Computed values

Calculations on Si2As2H7 in P21/c with r²SCAN yield a calculated Eg (direct) of 3.43 eV. Calculations on Sr3IrO6 in R-3c with HSE yield a calculated Eg (direct) of 2.30 eV.